Computed values

We ran r2SCAN+U on rhombohedral VSiF6 (No. 148) and found that its volumetric mass density is 3.48 g/cm3 and its formation energy with respect to competing phases is -47 meV atom⁻¹.
When Cs2NaAl3F12 (P4332) is calculated with r2SCAN0, the formation energy is -3.73 eV atom⁻¹.
We ran r2SCANh on Be2GeSiN4 (I-42m) and found that its calculated electronic band gap is 4.58 eV.
We ran r2SCAN+rVV10 on orthorhombic VMnOF3 (No. 38) and found that its cell volume per atom is 11.8 Å3/atom.
We ran r2SCAN on BaSrTc2O6 (P4/mmm) and found that its maximum local magnetic moment is 1.45 μ_B, its saturation magnetisation μ_0M_s is 0.00 T and its E(lowest non-FM order) − E(FM) is -420 meV per magnetic atom.
We ran HSE06 on KAl(SO4)2 (P-3) and found that its calculated minimum vertical gap between the valence and conduction bands is 8.26 eV.
When orthorhombic K2HgTe2 (potassium mercury telluride) (No. 72) is calculated with PBE, the cell volume per atom is 40.2 Å3/atom.
We ran PBE on orthorhombic BaCaY2O5 (barium calcium yttrium oxide) (No. 63) and found that its cell volume per atom is 15.8 Å3/atom.
When orthorhombic MgP2O6 (No. 21) is calculated with HSE06, the calculated minimum vertical gap between the valence and conduction bands is 7.02 eV, the volumetric mass density is 2.33 g/cm3 and the formation energy with respect to competing phases is 63 meV atom⁻¹. In experiments on MgP2O6 (amorphous), the density is 2.43 g/cm³ (melt-quenched glass).
We ran r2SCAN on Ba2CrRuO6 (P-3m1) and found that its volumetric mass density is 6.14 g/cm3, its formation energy with respect to competing phases is 45 meV atom⁻¹ and its cohesive energy Ec is 5.46 eV atom⁻¹.
We ran r2SCAN on orthorhombic Sc3CoC4 (scandium cobalt carbide) (No. 71) and found that its volumetric mass density is 4.55 g/cm3, its formation energy with respect to competing phases is -50 meV atom⁻¹, its cohesive energy Ec is 6.44 eV atom⁻¹ and its N(EF) is 0.35 per eV per atom.
When Fe2MnGe (Fm-3m) is calculated with r2SCAN, the calculated electronic band gap is 0.00 eV.
When orthorhombic V2Hf (No. 74) is calculated with PBE, the volumetric mass density is 9.49 g/cm3, the cohesive energy Ec is 5.69 eV atom⁻¹ and the N(EF) is 2.40 per eV per atom. As measured, V2Hf (Laves C15, Fd-3m) has a density of 9.3 g/cm³.
We ran r2SCAN+rVV10 on orthorhombic SnHgCs2Po4 (No. 21) and found that its volumetric mass density is 7.00 g/cm3, its formation energy with respect to competing phases is 54 meV atom⁻¹ and its cohesive energy Ec is 2.47 eV atom⁻¹.
When trigonal KCoO2 (potassium cobalt oxide) (No. 164) is calculated with r2SCAN+U, the volumetric mass density is 4.86 g/cm3. In experiments on KCoO2 (tetragonal, P4/nmm), the density is 3.65 g/cm³ (powder, directly measured, not X-ray density).
When orthorhombic Ba2IBrF2 (No. 51) is calculated with HSEsol, the formation energy is -3.21 eV atom⁻¹.
When S5O4 (P1) is calculated with rev-vdW-DF2, the magnetic moment is 0.00 μB/atom.
We ran PBE on RbNi3S4 (P6/mmm) and found that its volumetric mass density is 3.42 g/cm3, its formation energy with respect to competing phases is 11 meV atom⁻¹, its cohesive energy Ec is 3.98 eV atom⁻¹ and its N(EF) is 0.94 per eV per atom.
When high-temperature hexagonal CuCsCl3 (No. 194) is calculated with r2SCAN, the formation energy is -1.37 eV atom⁻¹.
When Cs2PdH2 (I4/mmm) is calculated with HSE06, the calculated electronic band gap is 2.02 eV.
When monoclinic NiCs3GeO5 (No. 9) is calculated with r2SCAN+U, the cell volume per atom is 22.4 Å3/atom.
When monoclinic Na4H4O3 (No. 6) is calculated with PBE, the calculated electronic band gap is 3.11 eV.
When triclinic NiVO(OH)4·H2O (No. 1) is calculated with PBEsol, the formation energy is -1.29 eV atom⁻¹.
We ran r2SCAN on monoclinic intermetallic Mg5Tl (No. 8) (no spin) and found that its cell volume per atom is 23.3 Å3/atom.